When Sr4Au7 [P2/m] is calculated with r²SCAN+rVV10, the net magnetic moment is 0.00 μB per atom.
When Re₂Ta₂Cu₂O₁₁Te₂ [I4/mmm, no. 139] is calculated with r2SCAN, the net magnetic moment is 0.00 μB per atom.